Simulation summary

CdAgRhH6 (space group F-43m, No. 216) by r2SCAN → crystal density 6.732 g/cm³, ⟨dNN⟩ 1.822 angstrom, cell length a 6.874 angstrom, mean distance between the cadmium site and the 12 closest atoms 2.431 angstrom
Bi3SbS4Te2 (space group Cm, No. 8) by rVV10 → crystal density 6.452 g/cm³, ⟨dNN⟩ 2.908 angstrom, cell length a 19.31 angstrom, cell parameter along the b axis 4.188 angstrom, lattice parameter c 7.261 angstrom, lattice parameter β (conventional cell) 97.21 degrees
MnSi2 (space group P4/mmm, No. 123) by r2SCAN → crystal density 4.805 g/cm³, ⟨dNN⟩ 2.363 angstrom, cell length a 2.739 angstrom, lattice parameter c 5.119 angstrom, mean distance between the manganese site and the 8 closest atoms 2.379 angstrom; vs experiment: MnSi2 (phase not stated): density = 5.24 g/cm³ (286 K)
Zn2SnSiSb4 (space group I-4) by HSE06 → crystal density 5.359 g/cm³, ⟨dNN⟩ 2.640 angstrom, cell length a 6.201 angstrom, lattice parameter c 12.32 angstrom, mean nearest-neighbour (NN) distance of antimony for a coordination number of 4 2.682 angstrom
L12 Pd3Sn (space group Pm-3m), +1% biaxial strain in the (110) plane by r2SCAN → crystal density 11.23 g/cm³, ⟨dNN⟩ 2.804 angstrom, shortest Pd–X distance (X in the first shell) 2.804 angstrom, longest Pd bond length in the first coordination shell 2.857 angstrom, strain component in the direction normal to (110) -0.875 %
Ge4SSeTe2 (space group R3m) by r2SCAN → crystal density 5.427 g/cm³, ⟨dNN⟩ 2.695 angstrom, cell length a 4.023 angstrom, lattice parameter c 43.01 angstrom, mean distance between the germanium site and the 6 closest atoms 2.956 angstrom
Ta3Ru (space group Pm-3n, No. 223) by r2SCAN → crystal density 15.81 g/cm³, ⟨dNN⟩ 2.643 angstrom, cell length a 5.134 angstrom, min. NN distance for Ru 2.870 angstrom
ordered YAl0.5In0.5Cl4 (space group P-1, No. 2) by r2SCAN+rVV10 → crystal density 2.992 g/cm³, ⟨dNN⟩ 2.684 angstrom, cell length a 6.325 angstrom, cell parameter along the b axis 7.225 angstrom, lattice parameter c 8.040 angstrom, mean distance between the chlorine site and the 3 closest atoms 2.918 angstrom
Mg5ZnSSe2Te3 (space group Pm, No. 6) by r2SCAN → crystal density 3.712 g/cm³, ⟨dNN⟩ 2.563 angstrom, cell length a 7.475 angstrom, cell parameter along the b axis 4.317 angstrom, lattice parameter c 10.54 angstrom, lattice parameter β (conventional cell) 90.85 degrees
C15 NbCr2, ε_[001] = -1.6%, uniaxial by r2SCAN → crystal density 7.936 g/cm³, ⟨dNN⟩ 2.566 angstrom, shortest Nb–X distance (X in the first shell) 2.832 angstrom, longest Nb bond length in the first coordination shell 2.991 angstrom, mean lateral strain ε_lat 0.669 %; vs experiment: unstrained NbCr2 (Fd-3m): density = 7.76 g/cm³
Cs2Ga2BiAsO (space group Cm, No. 8) by HSE06 → crystal density 5.557 g/cm³, ⟨dNN⟩ 2.511 angstrom, cell length a 12.64 angstrom, cell parameter along the b axis 4.337 angstrom, lattice parameter c 8.901 angstrom, lattice parameter β (conventional cell) 120.2 degrees
Ba2Ag2AsP (space group P-6m2) by r2SCAN → crystal density 6.107 g/cm³, ⟨dNN⟩ 2.906 angstrom, cell length a 4.568 angstrom, lattice parameter c 8.973 angstrom, mean distance between the phosphorus site and the 3 closest atoms 2.637 angstrom
Hg7S5Te2 (space group R3m) by r2SCAN → crystal density 7.552 g/cm³, ⟨dNN⟩ 2.598 angstrom, cell length a 4.316 angstrom, lattice parameter c 74.40 angstrom, mean distance between the mercury site and the 4 closest atoms 2.653 angstrom
Hf3Pd3CuAu2In3 (space group Imm2, No. 44) by r2SCAN → crystal density 12.86 g/cm³, ⟨dNN⟩ 2.803 angstrom, cell length a 4.649 angstrom, cell parameter along the b axis 13.94 angstrom, lattice parameter c 6.599 angstrom, mean nearest-neighbour (NN) distance of copper for a coordination number of 8 2.805 angstrom
Cu2ZnBr4 (space group I-42m, No. 121) by r2SCAN → crystal density 4.783 g/cm³, ⟨dNN⟩ 2.434 angstrom, cell length a 5.670 angstrom, lattice parameter c 11.06 angstrom, mean distance between the bromine site and the 3 closest atoms 2.442 angstrom
TiWGe2Si2 (space group C2, No. 5) by r2SCAN → crystal density 8.193 g/cm³, ⟨dNN⟩ 2.532 angstrom, cell length a 4.756 angstrom, cell parameter along the b axis 8.595 angstrom, lattice parameter c 4.902 angstrom, lattice parameter β (conventional cell) 118.8 degrees